First-principles data

rocksalt LiCl (Fm-3m)
functional: TPSS
remark: doubtful: it includes the strain energy of another functional's geometry
formation energy: -1.87 eV/atom
experiment: formation enthalpy -405.7 kJ/mol (298 K)

Al2NP (Pmn21)
functional: MACE-MPA-0 (machine-learned potential)
formation energy: -0.84 eV/atom

ordered Al0.75In0.25As (P-43m)
functional: r2SCAN
formation energy: -0.56 eV/atom

Ga2AlP2Sb (P3m1)
functional: PBE
formation energy: -0.27 eV/atom